First-principles data

HSE06 ΔSCF on r²SCAN+rVV10 geometries run on (1̄11)-oriented monoclinic HfO₂ after surface hydroxylation (2.3 × 10¹⁴ terminal and 2.3 × 10¹⁴ bridging OH groups/cm²), surface Hf atom (bonded to 6 O, and to N of the adsorbate; 1.5 Å below the adsorbate-free surface's top heavy atom) beside intact adsorbed HfCp(NMe2)3, adsorption density 0.76 nm⁻² (remark: its lab check passed, but had no case like this; less sure for a transition metal in a compound) finished: Hf 4f7/2 chemical shift referenced to the substrate's own Hf 4f7/2 line = 0.15 eV
r²SCAN ΔSCF on r²SCAN+rVV10 geometries run on (101) face of alpha-cristobalite SiO₂ carrying 4.9 hydroxyls per square nanometre as single silanols, Hf atom (in Br2H2HfN; bonded to N and 2 Br, and to 2 O of the surface) of the adsorbed product of the step O-HfBr3* + NH3 → O-HfBr2(NH2)* + HBr (earlier: HfBr4 binds at O-H and loses Br as HBr), adsorption density 0.61 nm⁻² (remark: not checked against measurements; the product may have lower forms; less sure for a transition metal in a compound) finished: Hf 4f7/2 BE shift from Hf with 4 bonded Br neighbors in HfBr₄ vapor = -0.99 eV, Hf 4f7/2 binding-energy shift excluding final-state relaxation, relative to Hf coordinated to 4 Br in gaseous HfBr₄ = -0.71 eV, Hf 4f7/2 core-level shift minus its initial-state part, relative to Hf bonded to 4 Br in gas-phase HfBr₄ = -0.28 eV